Computed values

We ran r2SCAN meta-GGA on Y4Sc2In2SN7 [Cm] (close pair) and found that its shortest S···S pair distance d_min is 3.242 Å. When Ca8SCl15 [Cm] (middle pair) is calculated with PBE+D3(BJ), the shortest S···S pair distance d_min is 2.143 Å. We ran DFT (PBEsol) on Ga8As7S [Cm] (close pair) and found that its shortest S···S pair distance d_min is 4.947 Å. We ran DFT (PBEsol) on Ag8Br2SI5 [Cm] (close pair) and found that its shortest S···S pair distance d_min is 4.353 Å.